{"formula": "C2H7N3O2", "sg": "P-1, No. 2", "case": "at 2 GPa", "xc": "rVV10", "computed VBM–CBM gap [eV]": 3.35}
{"formula": "MoTiSiC3", "sg": "P3m1, No. 156", "xc": "r²SCAN", "remark": "doubtful: the cell is unstable against strain in DFT", "shear modulus (VRH average) [GPa]": 39.24, "modulus of elasticity (Hill average) [GPa]": 110.7, "elastic stiffness c11 [GPa]": 328.8, "elastic stiffness c12 [GPa]": 155.8, "elastic stiffness c13 [GPa]": 121.9, "elastic stiffness c33 [GPa]": 390.8}